DFT results

Crystal & System & Functional & Remark & Result \\
\hline
excess Mo atom in non-crystalline Zn2SiO4 & total charge +3, E_F halfway between the band edges, sample mean over cells with the metal at each cell's lowest-energy site & PBEsol on r²SCAN geometries & not checked against measurements; a learned potential made the glass & E_sol (ref. bulk Mo) 0.11 eV \\
Pd diffusion along the Σ11 (113)[1-10] symmetric tilt grain boundary in fcc Cu & - & r2SCAN meta-GGA & this method missed its lab check & segregation energy from the energetically most favorable site in bulk copper (negative if exothermic) -0.13 eV \\
polar orthorhombic (Pca21) ZrO2 with Mg on 6.25% of the cation sites and Mo on 6.25% of the cation sites & stress-free, one quasi-random Zr28Mg2Mo2O64 cell, lowest unconstrained path found for polarization reversal in 32 formula units & DFT-LDA & not checked against measurements; the saddle is unconfirmed & transition-state energy for polarization switching, relative to the initial polar state 28.5 meV per formula unit \\
InN (P63mc) with Si on 2.78% of the In sites (8.9×10²⁰ cm⁻³) & periodic array of neutral dopants, at the undoped r2SCAN lattice, no spin-orbit coupling & LAK on r²SCAN geometries & the same calculation in HSE06 missed its lab check & E_F − E_VBM 1.815 eV; absorption-edge blueshift 1.623 eV; electron effective mass from the plasma frequency 0.418 m_0; unscreened Drude plasma energy 1.71 eV \\